Computed values

We ran HSE06 on In2S3 in R-3c, rhombohedral (+1.5% uniaxial strain along [0001], other dimensions held) and found that its effective mass of electrons is 0.10 m_0. We ran PBEsol on Ga2CuPS2 in I-4m2, tetragonal and found that its effective mass of electrons is 0.12 m_0. We ran r2SCAN+rVV10 on CuP2MoSe6 in C2, monoclinic and found that its effective mass of electrons is 1.18 m_0. We ran r2SCAN on Cu2Sc2Sr3O5Se2 in I4/mmm, tetragonal and found that its effective mass of electrons is 0.34 m_0. We ran rev-vdW-DF2 on LaSeCl in Pmmn, orthorhombic (remark: doubtful: two programs disagree under rev-vdW-DF2) and found that its effective mass of electrons is 1.95 m_0. We ran LDA on monoclinic benzene (C6H6) (at 0.5 GPa) and found that its effective mass of electrons is 1.12 m_0. When C34H16 in P21/c, monoclinic (-2.25% biaxial strain in the (001) plane) is calculated with SCC-DFTB+LJ (tight binding), the effective mass of electrons is 6.25 m_0. We ran PBEsol on LaBa2SbO6 in Fm-3m, cubic and found that its effective mass of electrons is 0.45 m_0. We ran PBEsol on AlLiSe2 in I-42d, tetragonal and found that its effective mass of electrons is 0.40 m_0. When ordered Mg1.5Zn0.5PbS2Se in P1, triclinic (+0.75% biaxial strain in the (001) plane) is calculated with PBEsol, the effective mass of electrons is 0.59 m_0. When tetragonal TiBaO3 in P4mm, tetragonal is calculated with LDA, the effective mass of electrons is 0.56 m_0. When it is measured, the electron mass is 6.5 m_e. We ran PBEsol on TiCuInCl6 in P312, trigonal (+1.5% biaxial strain in the (0001) plane, other dimensions held) (remark: doubtful: the gap is so narrow that the bands may be inverted) and found that its effective mass of electrons is 2.01 m_0. We ran WC on BiScY2S6 in C2/m, monoclinic and found that its effective mass of electrons is 0.35 m_0. When Pb2CaS3 in P-3m1, trigonal is calculated with PBEsol, the effective mass of electrons is 0.22 m_0. When ordered W0.75Mo0.25S2 in Imm2, orthorhombic (-3% biaxial strain in the (010) plane, other dimensions held) is calculated with rev-vdW-DF2 (remark: doubtful), the effective mass of electrons is 0.46 m_0. When BeCd3SSe3 in P3m1, trigonal is calculated with WC, the effective mass of electrons is 0.10 m_0. We ran PBEsol on ordered AgCd0.5Zn1.5GaS4 in P1, triclinic (at 2 GPa) and found that its effective mass of electrons is 0.16 m_0. When ordered Sn0.5Ge0.5Se in Pm, monoclinic (+1.5% uniaxial strain along [010]) is calculated with rev-vdW-DF2 (remark: doubtful), the effective mass of electrons is 0.24 m_0. When KCsP3 in Fmmm, orthorhombic is calculated with r2SCAN (remark: doubtful), the effective mass of electrons is 0.61 m_0. We ran TASK on BiZnMg3CsAs2 in Pmm2, orthorhombic and found that its effective mass of electrons is 0.37 m_0. When ordered SrSi0.5Ge0.5H6 in R-3m, rhombohedral (-1.2% biaxial strain in the (0001) plane) is calculated with HSE06, the effective mass of electrons is 0.31 m_0. We ran GLLB-SC on ordered Ge1.5Si1.5N4 in R3, rhombohedral (+3% uniaxial strain along [0001], other dimensions held) and found that its effective mass of electrons is 0.32 m_0. We ran LDA on C14H12Br4 in P-1 (at 1 GPa) and found that its effective mass of electrons is 1.02 m_0. When LiH3NCl in P21, monoclinic is calculated with LDA, the effective mass of electrons is 0.51 m_0. When Zn4HgCdS6 in P3m1, trigonal is calculated with HSE06, the effective mass of electrons is 0.20 m_0. When Ga2CdO4 spinel (at 4 GPa) is calculated with GLLB-SC, the effective mass of electrons is 0.27 m_0. We ran PBEsol+D3(BJ) on wurtzite AlN in P63mc (+3% shear strain between [1-100] and [11-20]) and found that its effective mass of electrons is 0.30 m_0. We ran vdW-DF on AuBa2S2Br in R-3m, rhombohedral and found that its effective mass of electrons is 0.63 m_0. When C8H10N14O4 in P-1, triclinic (+1% biaxial strain in the (001) plane) is calculated with r2SCAN+D3(BJ) (remark: doubtful), the effective mass of electrons is 4.31 m_0. When CdPbSe2 in P3m1, trigonal (at 2 GPa) is calculated with HSE06 (remark: doubtful), the effective mass of electrons is 0.26 m_0. We ran r2SCAN+rVV10 on Rb2KNF6 in Fm-3m and found that its effective mass of electrons is 1.92 m_0. We ran HSE06+D3 on C4H8N2O2Se in P-1, triclinic (+3% uniaxial strain along [010]) (remark: doubtful: the differences between the cells may be largely numerical noise or rounding) and found that its effective mass of electrons is 3.16 m_0.